Calculated properties

tetragonal Al₃Ir₂Mn (P4/mmm, No. 123) by HSE06 (remark: doubtful: it relaxed to a cell whose proportions differ from the given one's by over 8%) → single-crystal elastic constant C13 108.7 GPa, single-crystal elastic constant C33 136.1 GPa, single-crystal elastic constant C44 119.3 GPa, maximum atom-resolved spin moment 3.688 μB, Poisson's ratio (Hill) 0.228, speed of sound (longitudinal, polycrystalline) 5.143 km s⁻¹
tetragonal MnFr₂I₂Cl₄ (I4/mmm, No. 139), +1% (001) biaxial strain, out-of-plane dimension fixed by r2SCAN → calculated band gap 0.0 eV
tetragonal TaYAs (I4/mmm, No. 139), ε_biax = +2.25% in the (001) plane by HSE06 → calculated band gap 0.0 eV
SnO2 (Ibam) by r2SCAN → max. Γ phonon freq. (computed cell) 886.0 1/cm
tetragonal PdPtFe₂ (P4/mmm, No. 123), ε_biax = +1.6% in the (001) plane by r2SCAN → electronic DOS in a window of about ±0.2 eV centered on the Fermi energy 0.649 states/eV per atom, mean Fermi speed 4.404 10⁵ m/s, spin polarization around the Fermi energy -65.09 %, maximum atom-resolved spin moment 3.312 μB, strain energy 6.289 meV per atom, mean in-plane normal stress in the tension-positive convention 4.338 GPa
orthorhombic ordered Hf₀.₅Zr₀.₅Au (Pmmm, No. 47) by HISS (remark: without LO-TO splitting) → ω_max(Γ) 181 1/cm
tetragonal Ru₂LaB₂ (I4/mmm, No. 139) by PBEsol (remark: without LO-TO splitting) → ω_max(Γ) 583 1/cm
LaScP2 (R-3m) by PBEsol → single-crystal elastic constant C33 140.5 GPa, single-crystal elastic constant C44 68.33 GPa, Poisson's ratio (Hill) 0.257, speed of sound (longitudinal, polycrystalline) 5.826 km s⁻¹, v_t (polycrystal) 3.332 km s⁻¹, Debye characteristic temperature from elastic data 392.4 K
trigonal CV₂ (P-3m1, No. 164), shear strain of +3.6% between the [0001] and [1-100] directions by r2SCAN → electronic DOS in a window of about ±0.2 eV centered on the Fermi energy 0.467 states/eV per atom, mean Fermi speed 2.471 10⁵ m/s, strain energy 2.489 meV per atom, shearing stress (τ) 1.237 GPa
trigonal Bi₂ScLi₃ (P-3m1, No. 164), fixed Li₃TbBi₂ cell by PBEsol (remark: without LO-TO splitting) → ω_max(Γ) 359 1/cm
orthorhombic ordered Hg₀.₇₅Zn₀.₂₅S₀.₅Te₀.₅ (Amm2, No. 38) by HSE06 → hole conductivity effective mass (directional harmonic mean) 0.098 m0
low-temperature orthorhombic NaCN (Pmmn, No. 59) by PBEsol → heat of formation -0.1 eV/atom [experiment: NaCN (III): formation enthalpy = -21.46 kcal/mol]